At the r²SCAN level, the (10-11) surface of BaIr3Ga2 (P6/mmm) shows a surface energy of 1.40 J/m².
At the PBEsol level, a (110)-oriented surface of CuTi2Sb3 (P-4m2, #115) shows a surface energy of 1.08 J/m².
According to r²SCAN, InAu5 (R32, #155) (face: (0 0 1)) has a surface energy of the lowest termination of (001) of 0.60 J/m² and a work function of the lowest termination of (001) of 4.65 eV.
At the vdW-DF3-opt2 level, yttrium tritelluride (YTe3) (Cmcm, #63) shows a density of 6.58 g/cm³, an energy above competing phases of -21 meV/atom and a states at Fermi level of 0.24 per eV per atom.
At the r²SCAN level, an isolated As impurity in ordered TiGe1.5Si0.5 (C2221, #20) shows a heat of solution of As of -0.48 eV, a heat of solution of As at saturation of 0.32 eV, a change of volume by one atom of As of 2.6 Å³ and an excess of the heat at saturation over that from the element of 0.80 eV.
At the r²SCAN level, LaCaN4 (P4/mmm, #123) shows a density of 4.70 g/cm³, an energy above competing phases of 59 meV/atom, a cohesive energy of 4.98 eV/atom and a states at Fermi level of 0.44 per eV per atom.
According to r2SCAN+rVV10, Sb14Te13Se8 (R-3, #148) has a net magnetic moment of 0.00 μB per atom.
According to r²SCAN, MoNb2Ti3B4 (Amm2, #38) has a density of 6.57 g/cm³, an energy above competing phases of 32 meV/atom, a cohesive energy of 6.43 eV/atom and a states at Fermi level of 0.55 per eV per atom.